Computed values

According to PBEsol, HfNb2Mo3N6 in P312 has an electron-phonon resistivity at 300 K of 31.7 micro-ohm cm.

According to MS0, Cs2ThPbS4 in P2/m has a V/N of 32.3 Å³ per atom.

According to HSE06, La<sub>3</sub>AlO in Pm-3m, No. 221 ([110], [001] shear strain component = +2.25%) has a lowest optical-branch frequency at the BZ center (negative for an imaginary mode) of 96.23 1/cm.

At the PBEsol level, RhAuSn<sub>2</sub> in P-3m1, No. 164 shows a ΔE<sub>f</sub> of -0.37 eV/atom.

At the HSE06 level, Y<sub>2</sub>ScGaN<sub>4</sub> in Pmmm, No. 47 shows a V/N of 12.7 Å³ per atom.

At the HSE06 level, KRb3Pt2H4 in P-4m2 (-1.6% uniaxial strain along [100]) shows a computed E<sub>g</sub> of 2.82 eV.

At the LDA level, LaAuZnAs<sub>2</sub> in P3m1, No. 156 shows a ΔE<sub>f</sub> of -0.69 eV/atom.

According to LDA, tetradymite (Bi<sub>2</sub>Te<sub>2</sub>S) in R-3m, No. 166 ([1-100], [0001] shear strain component = +3.38%) has a strain energy of 2.744 meV atom⁻¹ and a stress in shear of 0.800 GPa.

At the r2SCAN level, Ca<sub>6</sub>ZrO<sub>8</sub> in Fm-3m, No. 225 (remark: doubtful) shows an orientationally averaged effective hole mass (harmonic average) of 1.454 m₀.

At the PBEsol level, Sr4SeTe3 in Cmmm shows a computed min. direct gap of 1.573 eV.

According to vdW-DF3-opt2, LaIr<sub>2</sub>Ga<sub>2</sub> in I4/mmm, No. 139 has a V/N of 18.6 Å³ per atom.

According to PBEsol+D3(BJ), Sn<sub>2</sub>Sb<sub>2</sub>Se<sub>5</sub> in Cm, No. 8 has a ΔE<sub>f</sub> of -0.32 eV/atom. Experiment gives Sn2Sb2Se5 (phase not stated) a formation enthalpy of -338.6 kJ/mol (298 K, EMF).

At the HSE06 level, Al<sub>2</sub>B<sub>2</sub>AsP<sub>3</sub> in Pm, No. 6 shows a computed E<sub>g</sub> of 1.33 eV.

According to PBEsol, MgPbSn<sub>4</sub>SeS<sub>5</sub> in Pm, No. 6 has a ΔE<sub>f</sub> of -0.61 eV/atom.

At the PBEsol+SOC level, Cr<sub>2</sub>PdNi<sub>3</sub>P<sub>3</sub> in Amm2, No. 38 shows a near-Fermi-level density of states (DOS, window half-width ≈ 0.4 eV) of 0.694 states/eV per atom, a maximum local spin moment of 2.063 μB and a magnitude of the largest atomic orbital magnetic moment of 0.021 μB.

According to r2SCAN, Ta3CN2 in P-62m has a ρλ product along [001] of 23.97 10⁻¹⁶ Ω m².

According to r2SCAN+D3(BJ)-ATM, In<sub>3</sub>P<sub>2</sub>As in C222, No. 21 (remark: doubtful: it includes the strain energy of another functional's geometry) has a ΔE<sub>f</sub> of -0.37 eV/atom.

At the PBEsol level, CuAu-ordered Ga2AsSb in P-4m2 shows an isotropic shear modulus μ (Hill approximation) of 34.76 GPa, a Hill Young's modulus E<sub>H</sub> of 87.11 GPa, a C11 of 109.4 GPa, a C12 of 24.25 GPa, a C13 of 42.18 GPa and a C33 of 93.15 GPa.

At the PBEsol level, KRb3Sr4BiAs3 in I4mm (remark: doubtful) shows a ⟨ε<sub>∞</sub>⟩ of 6.449 and a long-wavelength index of refraction (isotropic average) of 2.539.

According to PBEsol, Cr<sub>2</sub>IrAu<sub>5</sub> in I4/mmm, No. 139 (remark: without LO-TO splitting) has a highest Γ-point phonon frequency of 209 1/cm.

At the MS-B86bl level, AuSnSb in F-43m shows an average v<sub>F</sub> of 6.777 10⁵ m/s.

At the r2SCAN level, Zr<sub>2</sub>VFe<sub>3</sub> in R-3m, No. 166 (under an applied pressure of 12 GPa) (remark: doubtful) shows a V/N of 14.1 Å³ per atom.

At the HSE06 level, Sc2HgSe2Te2 in C2 (+1.5% equibiaxial strain in (001)) shows a computed E<sub>g</sub> of 1.79 eV.

At the PBEsol level, MgCaGe<sub>2</sub>P<sub>4</sub> in I-4, No. 82 (remark: without LO-TO splitting) shows a highest Γ-point phonon frequency of 398 1/cm.

According to MS1, Cd<sub>2</sub>Al<sub>2</sub>O<sub>5</sub> in Ima2, No. 46 has a ΔE<sub>f</sub> of -2.16 eV/atom.

According to PBEsol, Cu2Ga2Te3Se in C2 has a ΔE<sub>f</sub> of -0.28 eV/atom.

At the PBEsol+DMFT level, Zn<sub>2</sub>RuGa<sub>3</sub> in R-3m, No. 166 shows a largest paramagnetic-state d-shell local moment at long times of 0.059 μB, a maximum instantaneous local moment of a d shell of 1.389 μB and a quasiparticle mass enhancement 1/Z of 1.077.

At the PBEsol+SOC level, W<sub>5</sub>MoN<sub>6</sub> in P-62m, No. 189 shows a computed E<sub>g</sub> of 0.00 eV.

At the DD-r2SCANH level, Zn<sub>6</sub>SeS<sub>5</sub> in P31m, No. 157 shows a computed E<sub>g</sub> of 3.79 eV.

At the r2SCAN level, Cd2AgZn in Pm (remark: doubtful) shows an average v<sub>F</sub> of 11.59 10⁵ m/s.

According to WC, Si<sub>7</sub>Ge<sub>9</sub> in P3m1, No. 156 ([0001] axis strained uniaxially by +2.4%) has a strain energy of 6.592 meV atom⁻¹ and a σ<sub>uniaxial</sub> (tensile > 0) of 4.061 GPa.

At the MACE-MPA-0 (machine-learned potential) level, TiCu4Al3 in I4/mmm shows an isotropic shear modulus μ (Hill approximation) of 52.23 GPa, a Hill Young's modulus E<sub>H</sub> of 138.1 GPa, a C11 of 216.3 GPa, a C12 of 65.36 GPa, a C13 of 115.1 GPa and a C33 of 144.8 GPa.